DFT results

1. CrMnTiO₆ (P312), [0001]–[11̄00] shear strain: +2.4%: r²SCAN (remark: not the ground state; doubtful: the gap is so narrow that the bands may be crossed or inverted) computed E_g 0.11 eV
2. Hg₂Cd₅STe₆ (Cm): GGA-PBEsol mean atomic volume 32.5 Å³/atom
3. HfGaIr2 (Fm-3m): HSE03 (remark: doubtful: the cell is unstable against strain in DFT) elastic stiffness coefficient c11 -46.67 GPa, elastic stiffness coefficient c12 372.1 GPa, elastic stiffness coefficient c44 76.95 GPa
4. TlScK₂Cl₆ (R3), R3-ordered, unlike-pair fraction 100%: r²SCAN mean atomic volume 31.5 Å³/atom